* Mg₄Zn₄Se₇Te (space group P3m1): PBEsol computed E_gap 0.57 eV
* Fe₂InSi (space group P4/mmm), spins alternating (110) planes: HISS computed E_gap 0.00 eV
* Hf₆CN₅ (space group C2/m): PBEsol volume 11.5 A^3/atom
* C₄H₁₀N₄O₂ (space group P2₁/c), +3.6% shear strain between [010] and [001]: rVV10 (remark: doubtful) effective mass of electrons 2.93 m_0
* C₇H₄Br₂Se (space group P2₁/m): rVV10 (remark: doubtful) effective mass of electrons 1.22 m_0
* InGeTe2 (space group Fd-3m): r2SCAN volume 28.4 A^3/atom
* CsB₃S₅ (space group P1): HSE06 ρ_calc 2.487 g/cc, avg. NN distance rNN 2.008 angstrom, unit cell dimension a 5.488 angstrom, lattice parameter b 6.073 angstrom, unit-cell edge length c 7.137 angstrom, average Cs-site bond length (16 nearest neighbors) 3.950 angstrom
* Na₄AlGaF₁₀ (space group C2/m): vdW-DF3-opt1 computed smallest valence-to-conduction band gap at the same k-point 5.838 eV
* Zr₃TiPt₄Pd₈ (space group I4/mmm): EAM (force field) volume 16.8 A^3/atom
* Pd3Si4 (space group C2/m), +3% biaxial strain in the (100) plane: PBEsol+DMFT largest persistent d-electron local moment in the paramagnet 0.000 μB, largest instantaneous d-shell magnetic moment 0.764 μB, m*/m_band 1.008
* Sc2Ti2CdSb (space group I4mm): PBEsol ΔEf -0.36 eV/atom
* Li₅NCl₂ (space group Immm): HSE06 ΔEf -1.18 eV/atom
* Nb₃TaTi₄ (space group P4/mmm): MS-PBEl (remark: doubtful: it includes the strain energy of another functional's geometry) ΔEf 0.11 eV/atom
* YbNiIn₂ (space group Cmcm), -2% uniaxial strain along [010]: MACE-MPA-0 (machine-learned potential) energy difference ΔE with respect to the unstrained lattice 1.261 meV per atom, uniaxial stress (+ tensile, − compressive) -0.919 GPa
* Zn₄MnSe₄Te (space group I4̄), on the lattice of Cd4MnSe4Te: r2SCAN compression modulus 24 GPa
* Sr3Li2Zn2Sb4 (space group P-3m1): r2SCAN volume 27.7 A^3/atom
* UNi₂Ge₂ (space group I4/mmm): HSE06 net magnetic moment μ 0.00 Bohr magnetons per atom
* ScCuOSe (space group R3̄m): SevenNet-0 (machine-learned potential) (remark: without LO-TO splitting) top zone-centre optical mode 485 cm⁻¹
* In₂Ga₄PSb₅ (space group Cm): PET-OMat-S (machine-learned potential) Debye temperature from elastic wave velocities 236.2 K
* Rh₂GeAs (space group Pmc2₁): HSE06 computed E_gap 0.00 eV
* Ba₂LaTaO₆ (space group C2/m), +0.5% uniaxial strain along [100]: PBEsol computed E_gap 3.57 eV
* V3MoC4 (space group P4/mmm), on the lattice of V3CrC4: HSE06 elastic constant C33 972.5 GPa, elastic constant C44 234.3 GPa, Poisson's ratio νH in the Hill approximation 0.235, polycrystalline P-wave velocity 10.82 km s⁻¹, speed of sound (shear waves, polycrystal) 6.369 km s⁻¹, Debye temperature from elastic wave velocities 1029 K
* SrCa₄Mg (space group P4/mmm): r2SCAN lowest zone-center optical phonon frequency (negative if imaginary) 57.40 cm⁻¹
* FeCo₂Sn (space group P4/mmm), +0.8% biaxial strain in the (001) plane: PBEsol volume 12.9 A^3/atom